Computed values

When CaCuSb in P6_3/mmc is calculated with HSE06 (remark: doubtful), the calculated smallest direct gap is 1.236 eV. We ran OFR2 on IrAuSn4 in P4/mmm and found that its density of states within about 0.2 eV of the Fermi level is 0.371 states/eV per atom. We ran r²SCAN+SOC on the (110) facet of Ta3Nb4Rh in P4/mmm (11.5 Å film) and found that its work function is 4.54 eV. We ran HSE06 on neutral Ga on the P site (Ga_P) (site 1 of 2) in Ga3Al3N4P2 in P3m1 (36-atom cell) and found that its density of states within about 0.4 eV of the Fermi level is 0.065 states/eV per atom. We ran r²SCAN on a neutral vacant La site (Va_La) in CaLa2CoBi in P4/mmm (30-atom cell, from the pure elements) and found that its formation energy is 1.76 eV. We ran PBEsol on S substituting for B in CaPt3B in P4mm (1 in 8) and found that its density of states within about 0.4 eV of the Fermi level is 0.316 states/eV per atom. When Rh-site Ti (Ti_Rh) in CuRh2Se4 in I4_1/amd (1 in 8) is calculated with r²SCAN, the lattice constant a is 7.295 Å, the lattice constant c is 10.31 Å, the mean distance from the doped site to its 6 nearest neighbours is 2.559 Å and the change in volume per atom is 0.168 %. We ran PBEsol on a neutral vacant Ti site (Va_Ti) in Ti2TaNbCo12 in P4/mmm (32-atom cell, from the pure elements) (remark: doubtful: the cells may be in different spin or electronic states, so their differences needn't come from the stated change) and found that its formation energy is 4.55 eV. When the (010) facet of VCr in Cmmm (10.4 Å film) is calculated with r²SCAN+rVV10, the density of states within about 0.2 eV of the Fermi level is 0.930 states/eV per atom. We ran r²SCAN on Zn7S5SeTe in R3m and found that its lattice constant a is 3.911 Å and its lattice constant c is 67.31 Å. When Fe-site Ge (Ge_Fe) in Fe2O3 in R-3c (1 in 16) is calculated with HSE06, the net spin moment of the cell is 70 μB and the largest spin moment on one atom is 4.143 μB. We ran HSE06 on U-site Nb (Nb_U) in UPt2Si2 in Fmmm (1 in 6) (remark: doubtful: the moment doesn't fit the electron count, so bands are partly filled on this k-mesh) and found that its calculated gap between filled and empty levels is 0.000 eV, its net spin moment of the cell is 1.222 μB and its largest spin moment on one atom is 2.284 μB.